CH3N(C)CH2C(CH2)O/Ni(111) adsorption system; rev-vdW-DF2; smallest bond length between C of the adsorbate and Ni of the surface 1.84 Å; smallest bond length between O of the adsorbate and Ni of the surface 1.94 Å; longest intra-adsorbate C-N bond length 1.47 Å; r_max(C–C), adsorbate-internal bonds 1.53 Å; carbon–oxygen bond length in the adsorbate 1.32 Å